Within r²SCAN, interstitial H in HfZrO4 (Pc) (net spin 0 μB at charge +1 and 1 μB at charge 0) (remark: one charge is never the lowest (negative U); such values missed their lab check) is found to have a relaxation energy (charge +1, from the geometry of charge 0) of 1.17 eV, a Huang Rhys factor (charge +1, from the geometry of charge 0) of 23, an effective phonon energy (charge +1, along the +1/0 configuration coordinate) of 46 meV and an effective phonon energy (charge 0, along the +1/0 configuration coordinate) of 39 meV.

Bis(cyclopentadienyl)ruthenium adsorbed on a full inhibitor layer of acetic acid (bound by AcOH → C2H3O2* + ½ H2; 6.7 per nm²) on pristine Cu(111) (cell footprint 1.48 nm²) was studied in transition-state theory on r²SCAN+rVV10 (remark: not checked against measurements; with estimated vibrations), where its log10 of the rate constant of molecular desorption in s⁻¹ (150 °C) equals 12.3.